GaAlO3 (R32), neutral Al vacancy, 40-atom cell, from the pure elements; PBEsol+D3(BJ) (remark: doubtful: it includes the strain energy of another functional's geometry); formation energy: 12.58 eV
Li2TaSbO6 (R-3); r²SCAN; E_f: -2.38 eV/atom
tetragonal YBi2O4Br (P4/mmm); GGA-PBEsol; calculated Eg: 1.21 eV
B1 calcium monosulfide; GGA-PBE; bulk modulus B: 57 GPa; vs experiment: bulk modulus = 64 GPa